r²SCAN predicts that VRuIrGa [No. 216] has a lattice parameter a of 6.020 Å, a mass density of 12.60 g/cm^3, an average distance from each atom to its closest neighbor of 2.607 Å and a minimum atomic pair distance r_min of 2.607 Å.